rev-vdW-DF2 gives CoCp2 adsorbed on bare Pt(111) (adsorbed as the whole molecule, 0.94 per square nanometre) (remark: the same calculation in r2SCAN+rVV10 missed its lab check; at best metastable, as a reacted form is lower in r2SCAN+rVV10) an adsorption energy (negative if bound) of -2.03 eV.

LAK on r2SCAN geometries predicts that an O atom (bonded to 3 Ga and 1 Zn at 1.88 to 2.10 Å) in non-crystalline Ga-Zn oxide of metal composition Ga:Zn = 1:2 (melt-quench model no. 2, without defects) (remark: such values missed their lab check; a learned potential made the glass) has a ¹⁷O quadrupolar coupling constant C_Q of 2.07 MHz.

LC-ωPBE + transition-state theory with a kT/h prefactor gives a Si dangling bond (backed by three Si, a centre of the Pb family) near the interface of SiO2 on a Si(001) substrate (model #3) (0.9 Å into the Si from interface 1, total charge 0, reaction: Si• + H2 → Si-H + H) (remark: one path at one site in one model; the released atom ends up bonded, not free; the same calculation in HSE06 missed its lab check) a log10 kf (kf in s⁻¹, ZPE-corrected) at 125 °C of 1.8, a log10 kf (kf in s⁻¹, ZPE-corrected) at 400 °C of 6.6, a log10 k_−1 (k_−1 in s⁻¹, reverse step, ZPE-corrected) at 125 °C of 9.8 and a log10 k_−1 (k_−1 in s⁻¹, reverse step, ZPE-corrected) at 400 °C of 11.3.

PBE0-D3(BJ)//ωB97X-D3(BJ) gives dissociative electron ionisation of isolated GeH(NH2) (products: GeH, NH2⁺, 2 e⁻) (remark: not checked against measurements) a thermochemical threshold at 0 K of 14.78 eV.

harmonic transition-state theory on optB88-vdW//rev-vdW-DF2 predicts that CH3CH2CH* -> CH3CH2C* + H* on δ-Ni2Si(100) with Ni termination, in the b < a < c setting (remark: the same calculation in rev-vdW-DF2 missed its lab check on barriers) has a log10(k1/s⁻¹), forward step, T = 200 °C of 5.6, a log10(k1/s⁻¹), forward step, T = 300 °C of 6.9, a log10(k1/s⁻¹), forward step, T = 400 °C of 7.8 and a log10 of the backward rate constant in site⁻¹ s⁻¹ at 300 °C and unit coverages of 9.6.

r2SCAN meta-GGA gives a C dangling bond (backed by three Si, a C adatom over a second-layer C) near the interface of nitrided SiO2 on the polar faces of 4H-SiC (0.5 Å into the amorphous SiO2 from interface 1, the Si face, (0001), of 4H-SiC against nitrided SiO2, total charge +1, reaction: C-H + H on an anion → bare C + H2) (remark: one path at one site in one model; the bonds that change differ from those named; an end point may not be fully relaxed; more than one step, with one saddle converged; the same calculation in HSE06 missed its lab check) an energy of the transition state relative to the neutral dangling bond alone, H2 in the gas and a hole at the valence edge of 4H-SiC of -1.12 eV.

binary-encounter-Bethe (BEB) theory on Hartree-Fock orbitals with an ωB97M-V threshold predicts that gaseous PdI2 (name: palladium diiodide) (remark: not checked against measurements; Hartree-Fock's electronic state may differ from DFT's) has a maximum total EI cross section of 15.2 Å² and an incident electron energy at maximum ionization cross section of 62 eV.

PBEsol ΔSCF on r2SCAN+rVV10 geometries gives a C atom (in C8H13HfO; bonded to H, 2 C and Hf; one of 4 alike) of the adsorbed product of the step O-H* + Hf(MeCp)2Me(OMe) → O-Hf(MeCp)Me(OMe)* + MeCpH on OH-terminated m-HfO2(-111) (terminal OH: 2.3 nm⁻², bridging OH: 2.3 nm⁻²) (θ = 0.76 nm⁻²) (remark: not checked against measurements; the product may have lower forms) a core-level C 1s binding-energy shift (relative to C bonded to H, 2 C and Hf in gaseous Hf(MeCp)2Me(OMe), 1.42, 1.42 and 2.50 Å from its heavy neighbours) of -0.23 eV.

HSE06 hybrid DFT gives interstitial O next to interstitial O in 4H-SiC [P63mc] (4H polytype, charge +1, spin 1/2, about Cs symmetry, nucleus: O with 1 C at 1.39 Å and 2 Si at 1.70 to 1.71 Å, part of the defect, 1.39 Å from the atom with the most spin) (remark: this charge is never the stable one) a ¹⁷O isotropic hyperfine coupling constant of -14.8 MHz, an axial component of the ¹⁷O hyperfine tensor, (A∥ − A_iso)/2 of -6.02 MHz, a quadrupolar coupling constant χ of oxygen-17 of 9.37 MHz, a η of 0.64, a net spin within the atom's Voronoi cell of 0.037 electrons and a s-projected spin magnetization within the atom's PAW sphere of 0.001 electrons.

HSE06 + Boltzmann transport with a constant mean free path gives Ni2ZrSn [Fm-3m] (at the r2SCAN equilibrium geometry) (remark: the same calculation in r2SCAN missed its lab check) an apparent Hall density at T = 295 K based on the magnitude of the average RH of 1.62 ×10²² cm⁻³ and a carrier Hall mobility normalised to a mean free path of 1 nm at 295 K of 2.45 cm2/V·s.

r2SCAN+rVV10 gives methoxo(methyl)bis(methylcyclopentadienyl)hafnium adsorbed on a full inhibitor layer of 3-hexyne (bound by hexyne → C6H9* + ½ H2; 2.7 per nm²) on clean Cu(111) (slab cell with a surface area of 1.48 nm²) a min. d(H···H) between adsorbate and inhibitor of 2.23 angstrom, a Δz of the precursor's Hf from the undisturbed layer's top heavy atom, positive above it of 3.0 angstrom and an adsorbate net charge from Bader analysis of 0.00 e.

HSE06 on r2SCAN+rVV10 geometries gives a vacuum-separated Hf0.5Zr0.5O2 (-101) slab containing 8 cation layers and constructed from the monoclinic structure (space group P21/c) (Hf/Zr alternating plane by plane, lateral cell relaxed, areas of the unrelaxed cut, unpassivated) (remark: not checked against measurements; the k-mesh can miss a band edge) an EA (bulk band edge, mean of both faces) of 2.16 eV.

r2SCAN meta-GGA predicts that O vacancy near the amorphous Al2O3/amorphous In3GaZn2O8 interface (z = 1.2 Å into a-Al2O3 (z = 0 at interface 1), bonding neighbors: 3 Al) (remark: one site in one model; shallow levels aren't counted; a lower structure may be missing) has a stable charge state across the a-In3GaZn2O8 band gap of 2 e.

HSE06 hybrid DFT gives a single Se atom adsorbed on a suspended 2H-WS2 monolayer (remark: not checked against measurements) a binding energy of the free neutral atom to the sheet (positive if bound) of 0.98 eV.

r2SCAN-D4//ωB97X-D3(BJ) predicts that the gas-phase dissociative electron attachment e⁻ + iPrCp → C5H4⁻ (SMILES [C]1C=CC=C1) + iPr (parent molecule: isopropylcyclopentadienyl radical) (remark: not checked against measurements) has a thermochemical threshold at 0 K of 2.32 eV.

r2SCAN meta-GGA gives an O atom (bonded to 1 In and 3 Zn; 2.68 Å from the defect) at interstitial H (charge +1; as a hydroxyl; nearest metals Zn at 2.5 Å, Zn at 2.5 Å, In at 2.6 Å, Zn at 2.7 Å and In at 2.7 Å) in amorphous 1:1:4 indium-gallium-zinc oxide (remark: such values missed their lab check; a learned potential made the glass; includes a lasting rearrangement of the glass) a ¹⁷O quadrupolar coupling constant C_Q of 2.25 MHz and a quadrupole asymmetry parameter η of 0.18.